Simulation summary

## Si on an Al site at the Al-terminated θ-CuAl2(001)/N-terminated WC-type TaN(0001) coincidence interface, solute at the most compressed of the Al sites, 1.08 nm² of interface per solute, matching 3:15 surface unit cells, rotated 15°, TaN at 0.1% and -3.7% strain
DFT-r2SCAN results
remark: not checked against measurements; an idealized interface, with no sites tried inside the TaN
E_seg vs. substitutional solute in bulk CuAl2 (E_seg < 0: segregation favored): 0.98 eV